Pt(001)/LaGaO₃(120) interface; r2SCAN+rVV10 (remark: this method failed a lab check: a work of adhesion's change between two substrates); W_sep 1.45 J/m²; metal–substrate work of adhesion Wa (not exceeding 2σ_metal) 1.45 J/m²; angle of contact 115 degrees